Simulation summary

Compound & Symmetry & Case & Method & Remark & Result \\
\hline
underdense amorphous InGaZnO4 of density 4.75 g/cm³ & - & O atom (bonded to 1 In, 1 Ga and 1 Zn; 3.36 Å from the defect) at interstitial H (charge -1; as H on metal; nearest metals In at 1.7 Å, Ga at 2.8 Å, Ga at 3.5 Å and Zn at 3.7 Å) & r²SCAN & such values missed their lab check; a learned potential made the glass; usually not the lowest form at this charge; the sign means little, as η is near 1 & ¹⁷O quadrupole coupling C_Q (eQV_zz/h) -4.70 MHz; asymmetry ηQ of the quadrupole coupling tensor 0.95 \\
a-InGaZnO (In:Ga:Zn = 2:1:1) & - & In atom (neighbours O at 2.02, 2.02, 2.13, 2.15 and 2.17 Å; nearest metal Zn at 3.08 Å; 2.52 Å from the defect) at interstitial H (charge +1; as a hydroxyl; nearest metals In at 2.4 Å, In at 2.5 Å, Ga at 2.6 Å, In at 2.8 Å and In at 3.0 Å) & r²SCAN & such values missed their lab check, which had only other elements; a learned potential made the glass & ¹¹⁵In quadrupolar coupling constant C_Q -222 MHz; asymmetry ηQ of the quadrupole coupling tensor 0.86 \\
amorphous In-Ga oxide (In:Ga = 1:1) & - & O atom (bonded to 1 In and 2 Ga at 1.86 to 2.10 Å), defect-free, quenched sample 3 & LAK on r2SCAN geometries & such values missed their lab check; a learned potential made the glass & ¹⁷O quadrupole coupling C_Q (eQV_zz/h) 4.35 MHz \\
aqueous conversion of [Zn(C4H5NO4)(H2O)3] (octahedral, singlet, ligand bound by 1 amine N and 2 carboxyl O) to [Zn(C4H5NO4)(H2O)2] (square pyramidal, singlet, ligand bound by 1 amine N and 2 carboxyl O) & - & balanced by liquid water; ligand, in any protonation state: L-aspartate & LC-ωPBE-D3(BJ)/SMD//B3LYP-D4 with no outer waters & not checked against measurements & change in standard Gibbs free energy at 25 °C 1.8 kJ/mol \\
atomic Cl adsorbed on aminated monoclinic HfO2(001), with 3.8 bridging NH2 and 3.8 bridging OH per nm² & - & coverage of 0.95 nm⁻² & rev-vdW-DF2//r2SCAN+rVV10 & not checked against measurements; the surface is metastable, as it has a lower form & E_ads (negative for stable adsorption) -1.52 eV; adsorption energy relative to ½ Cl2 -0.10 eV \\
adsorbate-free Ru(0001) & - & C atom (in CH3; bonded to 3 H, and to 3 Ru of the surface) of reacted Hf(MeCp)2Me(OMe) (split into C13H17HfO (on Ru) and CH3 (on Ru)), surface coverage 0.63 nm⁻² & r2SCAN ΔSCF on r2SCAN+rVV10 geometries & its lab check passed, but had no case like this; other products may be lower & binding energy Eb of the carbon 1s level with respect to the Fermi energy after calibration to one experimental line 284.26 eV \\
Ar + Sc system (two neutral atoms in free space) & - & head-on impact, CM-frame energies, lowest electronic state obtained & scalar-relativistic ωB97M-V & not checked against measurements & distance of closest approach r0 at E = 1000 eV 0.4713 Å; distance of closest approach r0 at E = 3000 eV 0.3069 Å \\
Si–O bond cleavage in SiF3-OAs(OH)2 (a cluster model of As-doped oxide) by aqueous H3PO4 & - & 3 additional explicit water molecules, 1 M etchant, associative mechanism & ωB97M-V/SMD//B3LYP-D4 & this method missed its lab check; a structure keeps a stray imaginary mode & ΔEel of the H-transfer transition state TS3 vs. separated reactants -48.3 kJ/mol \\
the aqueous equilibrium [Cu(H2O)4]⁺ + C3H4N2 ⇌ [Cu(C3H4N2)(H2O)2]⁺ + 2 H2O & - & ligand, in any protonation state: imidazole & ωB97M-V/C-PCM//B3LYP-D4 with no outer waters & the same calculation in ωB97M-V/SMD missed its lab check & decadic logarithm of the complexation constant at 25 °C 6.9 \\
the rock-salt TiN(001) / fcc Rh(111) junction & - & listed from the bottom up, matched at 11:16 surface cells, strained by up to 1.2%, each crystal's close-packed rows turned from the last one's by 4° & RPBE & the same calculation in r2SCAN missed its lab check; an idealized interface & work of adhesion between TiN (bottom) and Rh (top) 1.38 J/m² \\
beta-Ga2O3 & - & substitutional As impurity at the O site, charge -1, on the O site with 3 Ga at 1.84 to 1.94 Å, atom: As with 5 Ga at 2.25 to 2.73 Å and 4 O at 2.82 to 2.85 Å, part of the defect & r2SCAN ΔSCF & such values missed their lab check & As 3d core-level binding energy shift relative to substitutional As on the Ga site in charge state +2 -6.81 eV; initial-state contribution to the As 3d core-level shift relative to substitutional As on the Ga site in charge state +2 -6.43 eV; final-state screening term in ΔEB(As 3d) relative to As_Ga(q = +2) -0.38 eV \\
In/Nb co-substituted Pca2₁ Hf0.5Zr0.5O2 (In on 12.5% of cation sites, Nb on 12.5% of cation sites) & - & zero external stress, single Hf12Zr12In4Nb4O64 SQS cell, concerted ferroelectric switching by O migration across the cation layers via Pbcm & HSE06 on r2SCAN+rVV10 geometries & not checked against measurements & switching barrier Eb 159.4 meV per formula unit \\
initially bare MgO(100), after replacing 2.8 O per nm² by 2 F each & - & cell area 1.41 nm² & r2SCAN+rVV10 & a rebuilt layer, which a real surface needn't reach & change in the vacuum level from the unmodified surface, with potentials aligned deep in the slab 0.93 eV \\
InAs & F-43m & Zn on In's site at the antiphase boundary on (110), after sliding sideways from the ideal structure, charge -1 & HSE06 on r2SCAN geometries & not checked against measurements & ΔE_seg (site adjacent to the fault plane, nearest position, negative = segregation favored) 0.134 eV; E_seg at the most stable site near the fault, negative for binding -0.021 eV \\
bimolecular oxidative-addition reaction between Co(CH2CHCH2)(CO)2(g) and SiH2Cl2(g) producing Co(CH2CHCH2)(SiH2Cl)Cl(CO)2(g) & - & - & transition-state theory with Eckart tunneling on PW6B95-D3(BJ)//ωB97X-D3(BJ) & the same calculation in ωB97M-V missed its lab check on rates; may be far slower at low pressure & log10 of the bimolecular rate constant in cm³/(molecule·s) at 100 °C (high-pressure limit) -23.7; log10 of the bimolecular rate constant in cm³/(molecule·s) at 200 °C (high-pressure limit) -22.0; log10 of the bimolecular rate constant in cm³/(molecule·s) at 300 °C (high-pressure limit) -20.9; log10 of the bimolecular rate constant in cm³/(molecule·s) at 400 °C (high-pressure limit) -20.1 \\
bare Cu(111) & - & surface Cu atom (bonded to 9 Cu, and to P of the adsorbate; 0.1 Å above the adsorbate-free surface's top heavy atom) beside reacted PCl3 (split into P (on Cu) and 3 × Cl (on Cu)), coverage 1.14 per nm² & PBEsol ΔSCF on r2SCAN+rVV10 geometries & its lab check passed, but had no case like this; other products may be lower & binding energy Eb of the copper 2p3/2 level with respect to the Fermi energy after calibration to one experimental line 932.71 eV; Cu 2p3/2 binding energy shift relative to the substrate peak -0.10 eV \\
amorphous SiO2 surface bearing 4.1 OH groups per nm² & - & reaction O-H* + (O)2AlEt* → (O)3Al* + C2H6 (later ligand exchange; following O-H* + AlEt3 → O-AlEt2* + C2H6 and then O-H* + O-AlEt2* → (O)2AlEt* + C2H6; the grafted Al is bonded to two O of the surface), surface supercell of 1.45 nm² & transition-state theory on RPBE//r2SCAN+rVV10 & r2SCAN+rVV10 missed its lab check on barriers; may be largely strain; one patch of a glass that a learned potential made & common logarithm of the reaction rate constant over the barrier (s⁻¹) at T = 100 °C -3.6; common logarithm of the reaction rate constant over the barrier (s⁻¹) at T = 200 °C -0.2; common logarithm of the reaction rate constant over the barrier (s⁻¹) at T = 300 °C 2.0; common logarithm of the reaction rate constant over the barrier (s⁻¹) at T = 400 °C 3.6 \\
the gas-phase reaction Bi(OtBu)3 → Bi(OH)(OtBu)2 + Me2C=CH2 & - & - & PBE0-D3(BJ) & not checked against measurements & one-step activation enthalpy at 298 K 223.1 kJ/mol; STS − S_reactants at 298 K and 1 bar, single step 11 J/(mol K) \\
free-standing ZrO2 slab (parent phase: polar orthorhombic Pca21, orientation: (011), cation layers: 12) & - & [001] polar axis, 1×2 in-plane supercell, 1 extra O²⁻ on the positive surface and 1 missing from the negative surface per 76 Å² & r2SCAN+rVV10 & not checked against measurements & bulk-normalized polar displacement at the slab center (component along the bulk polarization) 106 %; magnitude of the lateral cation–anion polar displacement at the film's mid-thickness 0.211 Å; cation off-centring towards the positive face, measured relative to the anions at the film centre 0.220 Å \\
gaseous GaO2 & - & name: gallium dioxide & ωB97M-V without VV10//ωB97X-D3(BJ) & - & dipole moment 2.77 D \\
Si32C16O48H32 supercell representing OSG (SiCOH) with one CH2 bridge per three oxygen bridges & - & reaction Si-O + HCl → Si-Cl + H-O of one molecule with one Si-O bond, a single 1.63 Å bond, picked for its low TS energy, between the attacked Si (bound to 3 O, 1 C) and the leaving O (bound to 2 Si, bond angle 130°) & PBE0-D3(BJ) on r2SCAN+rVV10 geometries & barely checked against measurements; the glass is a bond-switching model; probably about 0.2 eV too low, to judge by coupled cluster on molecules; the attacked bond doesn't fully break & energy of the activated complex relative to the free gas and the bare glass 0.88 eV; activation energy relative to the molecule's lowest-energy state next to the bond 1.39 eV \\
adsorbate-free Cu2O(111) & - & ordered monolayer of the thiol C11H22S (R-SH → RS* + H*, R = undec-10-enyl, H* on a surface anion), 3-molecule cell, 4.84 molecules/nm² & optB88-vdW on rev-vdW-DF2 geometries & this kind of calculation missed its lab check; such changes were mostly too negative; a non-stoichiometric surface may be more stable; the molecules pull a cation off the surface, and may etch it & work function shift ΔΦ on coating (vacuum-level step, excluding band bending) -1.03 eV \\
bare Ru(0001) vs. amorphous Si3N4, NH2 and NH densities 4.3 and 4.3 nm⁻² & - & initial uptake of bis(ethylcyclopentadienyl)ruthenium after the inhibitor chlorotrimethylsilane (100 Pa; a layer with a one-molecule gap in each cell wherever it stays), precursor pressure at the surface 10 Pa & transition-state theory on r2SCAN+rVV10 (no better than guessing on published processes) & this method missed its lab check on sticking probabilities; first steps on ideal surfaces, not a film's selectivity; one patch of a glass that a learned potential made; the slab has a lower form; this approach missed its lab check on selectivity; uptake on Ru(0001) may be too high; uptake on Si3N4 is rough & lg of the substrate-to-substrate uptake rate ratio, Ru(0001) divided by Si3N4, T = 150 °C 24.2; lg of the substrate-to-substrate uptake rate ratio, Ru(0001) divided by Si3N4, T = 250 °C 20.6; lg of the substrate-to-substrate uptake rate ratio, Ru(0001) divided by Si3N4, T = 350 °C 18.1 \\
β-Si3N4 & - & complex of a substitutional Al impurity at the Si site and a substitutional C impurity at the N site, charge +1, spin 1/2, on the N site with 3 Si at a mean 1.73 Å, about C1 symmetry, nucleus: C with 1 N at 1.54 Å, 2 Si at 1.93 Å and 1 Al at 2.26 Å, part of the defect and with the most spin & HSE06 & - & A(¹³C) principal value (smallest in magnitude) 7.35 MHz; principal ¹³C hyperfine coupling constant of intermediate magnitude 9.70 MHz; largest-magnitude principal value of the ¹³C hyperfine tensor 188 MHz; core-polarization contribution to the ¹³C isotropic hyperfine coupling constant -68.6 MHz \\